Simulation summary

At the DFT-r2SCAN level, Ba4ZrTaRu2O12 [R-3m] (remark: doubtful: the cell and its end members may not have kept one structure) shows an energy of mixing from Ba4ZrRu3O12 and Ba4ZrTa3O12 in the R-3m structure of -46.03 meV/atom.